Hf4Zr2Ni3 (space group I4/mcm) | GGA-PBE | average volume per atom 18 Å³ per atom
K2MnCl6 (potassium hexachloromanganate(IV)) (space group Fm-3m) | r2SCAN with spin-orbit coupling in second variation | r2SCAN orbital moment on the atom with the largest magnetic moment 0.000 Bohr magnetons
OsTb3 (space group P4_2/n), spin-restricted | r²SCAN | density ρ 10.59 g/cm^3 | N(EF) 1.106 per eV per atom
ThLa2BaSe6 (space group Pmc2_1) | G0W0 with spin-orbit coupling | computed band gap 2.0 eV
calcite-type FeBO3 (space group R-3c) | PBE, unrelaxed | average altermagnetic spin splitting (PBE) 0.069 eV | largest altermagnetic splitting between spin-up and spin-down bands in PBE 0.33 eV | max. site magmom (PBE) 3.70 Bohr magnetons
RhNa3H4 (space group I4/mmm) | r²SCAN | formation energy per atom -0.3 eV/atom
FeSe (iron(II) selenide) (space group P4/nmm) | r²SCAN | density ρ 5.02 g/cm^3 | energy of cohesion 4.01 eV/atom; vs experiment: density 6.78 g/cm³, cohesive energy 707 kJ/mol (heats of formation)
FeLiRb2Cl6 (space group P4/mbm) | r2SCAN+U+rVV10 | average volume per atom 24 Å³ per atom
Sn4SrRb2 (space group P6_3mc), spin-restricted | GGA-PBE | density ρ 4.45 g/cm^3 | energy of cohesion 2.60 eV/atom
LaSrAsTe (space group P4/mmm) | GGA-PBE | total magnetic moment per atom 0.0 μ_B/atom
Rb3SeS2 (space group P31m), start: HSE06 | G0W0 from HSE06 | min. Eg^dir (G0W0, HSE06 start) 4.06 eV | G0W0 offset of the lowest direct gap above the band gap (HSE06 starting point) 0.24 eV
LiMgAlF6 (space group P42nm) | r²SCAN | density ρ 3.18 g/cm^3 | formation energy ΔEcp relative to the most competing phases -11 meV atom⁻¹ | energy of cohesion 5.07 eV/atom